Calculated properties

| compound | space group | case | functional | electron affinity χ [eV] | experiment |
|---|---|---|---|---|---|
| PbBa₂As₂ | #36 | (100) surface, 4.5 Å thick layer | GGA-PBEsol | 1.43 | - |
| ordered Sn₀.₅Si₀.₅O₂ | #65 | (010) surface, 6.4 Å thick layer | DFT-LDA | 6.31 | - |
| silicon(IV) oxide (SiO₂) | #33 | (010) surface, 7.1 Å thick layer | PW91 | 4.53 | SiO2 (phase not stated): electron affinity 0.9 eV |
| Al₂In₃As₂Sb₃ | #44 | (100) surface, 4.4 Å thick layer | r²SCAN | 3.82 | - |